DFT results

Calculations on the aqueous conversion of [Hf(C4H2O4)(OH)2(H2O)5] (dodecahedral, singlet, ligand bound by 1 carboxyl O) to [Hf(C4H2O4)(OH)2(H2O)3] (capped trigonal prismatic, singlet, ligand bound by 2 carboxyl O) (balanced by liquid water; ligand, in any protonation state: maleate) with LC-ωPBE-D3(BJ)/SMD//B3LYP-D4 with no outer waters (remark: not checked against measurements) yield a change in standard Gibbs free energy at 25 °C of -25.1 kJ mol⁻¹.